According to ωB97M-V//ωB97X-D3(BJ), anion dissociation (WHCl2⁻ → WHCl + Cl⁻, gas phase) (remark: not checked against measurements) has an energy change on dissociation at 0 K of 2.73 eV.
According to LAK + Landauer transport, H segregated to the Σ75 (3 -4 0)/(2 -11 10) asymmetric grain boundary (52.2°) in fcc Rh (lowest arrangement found, 3.69 solute atoms per nm²) (remark: the same calculation in r2SCAN missed its lab check on pure metals' clean boundaries) has a solute-induced increase in specific grain boundary resistance of 0.015 fΩ m², a Sharvin-corrected specific resistance of 0.417 fΩ m², an average reflection probability R for electrons incident from the (3 -4 0) grain of 49.6 %, an average reflection probability R for electrons incident from the (2 -11 10) grain of 49.2 % and a specific Landauer conductance (per unit area) of 1.184 ×10¹⁵ S/m².
At the r2SCAN molecular dynamics level, the recoil ejection of Si from the surface of bare p(2×2)-reconstructed Si0.5Ge0.5(100) surface with buckled dimers (kick 25° from the outward normal at a random open azimuth to the Si atom, which has 3 Si-Ge bonds to the surface and lies 0.88 Å below the highest atom, 1.22 nm² cell at 0 K, one trajectory after a recoil of 6.818 eV) shows a site-projected magnetic moment of the Si (atomic spheres) at 9.34 fs of 0.00 Bohr magnetons, a site-projected magnetic moment of the Si (atomic spheres) at 18.02 fs of 0.22 Bohr magnetons, a site-projected magnetic moment of the Si (atomic spheres) at 27.41 fs of 0.07 Bohr magnetons, a site-projected magnetic moment of the Si (atomic spheres) at 37.96 fs of 0.15 Bohr magnetons, a site-projected magnetic moment of the Si (atomic spheres) at 50.81 fs of 0.37 Bohr magnetons and a site-projected magnetic moment of the Si (atomic spheres) at 69.84 fs of 0.50 Bohr magnetons.
According to rev-vdW-DF2, Ru(PF2)2(PF3)2 adsorbed on Ru(0001) has a net QTAIM charge on the adsorbate of -0.44 e, a ΔΦ_ads at an area of 1.59 nm² per adsorbate of 0.41 eV and a highest harmonic vibrational frequency of the adsorbate of 866 cm-1.
According to HSE06-D3(BJ)//r2SCAN+rVV10, the reaction O-H* + RuCpEt(CO)2 → O-RuEt(CO)2* + CpH (RuCpEt(CO)2 = dicarbonyl(cyclopentadienyl)(ethyl)ruthenium) at a full inhibitor layer of (dimethylamino)trimethylsilane (bound by SiMe3(NMe2) + H* → SiC3H9* + C2H7N; 2.8 per nm²) on amorphous SiO2 with 4.1 OH per nm² (1.45 nm² cell) (remark: not checked against measurements; a higher saddle may lie on the way; an unconfirmed saddle; one patch of a glass that a learned potential made; the slab has a lower form) has a transition-state energy relative to the separated reactants of 2.84 eV, an E_TS − E_IS, with the adsorbed state as initial state (IS) of 3.46 eV and a shift of the transition-state energy by the inhibitor, inhibited less uninhibited surface, each at its best site of 2.37 eV.
According to r2SCAN, an H atom (neighbours Zn at 1.71 Å (which has 4 O), In at 1.93 Å (6 O); nearest O at 2.53 and 2.61 Å) at interstitial H (charge -1; as H on metal; nearest metals Zn at 1.7 Å, In at 1.9 Å, Zn at 2.4 Å, In at 3.1 Å and Ga at 3.5 Å) in am-InGaZnO4 (remark: such values missed their lab check, which had only other elements; a learned potential made the glass; usually not the lowest form at this charge) has a ²H C_Q of 0.071 MHz and a quadrupolar asymmetry of 0.08.
According to RPBE ΔSCF on r2SCAN+rVV10 geometries, a C atom (bonded to 3 H and Si; one of 3 alike) of gaseous ethoxytrimethylsilane (SiMe3(OEt)) (isolated molecule) has a C 1s CEBE (vs. vacuum, calibrated to one measured line) of 289.75 eV and a C 1s XPS peak shift in binding energy, referenced to C with 4 bonded H neighbours in CH4 vapour of -1.09 eV.
According to DD-r2SCAN, a substitutional Ca impurity at the Al site (CaAl) in wurtzite aluminum nitride (No. 186) (net spin 2 μB at charge +1 and 1 μB at charge 0) (remark: such values missed their lab check) has a luminescence band width at 0 K for capture of an electron by the defect with charge +1 of 0.53 eV.